First-principles data

Cd<sub>2</sub>HgO<sub>3</sub> (#9)
functional: PBEsol+D3
remark: doubtful: it includes the strain energy of another functional's geometry
ΔH<sub>mix</sub> relative to HgO (C2/c) and CdO (C2/c): -6.413 meV per atom

(11-20) Cd<sub>3</sub>ZnSTe<sub>3</sub> surface (#160), film thickness 8.8 Å
functional: HSE06
surface energy σ: 0.21 J/m²

Ge<sub>2</sub>Bi<sub>2</sub>S<sub>2</sub>Te<sub>3</sub> (#160)
functional: r2SCAN+rVV10
heat of formation: -0.17 eV atom⁻¹

Sr<sub>2</sub>Zn<sub>3</sub>Ga<sub>4</sub>Si (#115)
functional: r2SCAN+rVV10
DOS near E<sub>F</sub> (about ±0.4 eV): 0.299 states/eV per atom

(110) CaYAuAg surface (#216), film thickness 7.6 Å
functional: vdW-DF-C09
remark: doubtful
DOS near E<sub>F</sub> (about ±0.2 eV): 0.755 states/eV per atom

B2 NiMn, Pd substitutional on Ni, 1 out of 16
functional: r²SCAN
DOS near E<sub>F</sub> (about ±0.4 eV): 0.482 states/eV per atom
spin polarization ratio near the Fermi energy: -36.16 %
net spin magnetization integrated over the cell: 76.18 Bohr magnetons
maximum atom-resolved spin moment: 3.881 Bohr magnetons

SrRh<sub>3</sub>Zn<sub>2</sub> (#191)
functional: r²SCAN
length of lattice vector a: 5.508 Å
c: 3.972 Å
calculated density: 8.388 g/cm3
nearest-neighbor distance averaged over all atoms: 2.650 Å
mean nearest-neighbour (NN) distance of strontium for a coordination number of 18: 3.323 Å

TiFeNiAl (#216), neutral Fe vacancy, 32-site supercell, all Δμ = 0 relative to the elemental phases
functional: PBEsol
E<sub>f</sub>: 0.66 eV

(11-20) HfZr<sub>2</sub>SiC<sub>4</sub> surface (#156), film thickness 3.4 Å
functional: HSE06
calculated minimum direct band gap: 1.692 eV

IrBiTe (#198)
functional: r2SCAN+SOC
remark: doubtful: it includes the strain energy of another functional's geometry
heat of formation: -0.23 eV atom⁻¹

Rb<sub>3</sub>KGa<sub>4</sub>H<sub>4</sub> (#6)
functional: SOGGA
volume: 22.7 Å3/atom

Nb<sub>2</sub>CrB<sub>2</sub> (#127)
functional: LDA
heat of formation: -0.67 eV atom⁻¹